Calculated properties

germanium diiodide (GeI2), freestanding sheet / DFT-PBE / conduction band minimum below the vacuum level: 3.9 eV
monoclinic Y3LuO6 in Cm, monoclinic / DFT (r2SCAN) / formation energy: -3.8 eV atom⁻¹
monoclinic zirconium titanate (ZrTiO4) in P21, monoclinic, (001) facet, 15.4 Å thick / RPBE / conduction band minimum below the vacuum level: 1.3 eV
tetragonal Ti4CN3 in P4/mmm, tetragonal / PW91 / DOS near EF (about ±0.4 eV): 0.381 states/eV per atom